formula  space group  method  ΔE(VB1–VB2) [eV]
KVO₂(SO₄)  P2₁2₁2₁, no. 19  r2SCAN  0.00
Ca₁₀(PO₄)₆S  P-3, no. 147  r2SCAN  0.00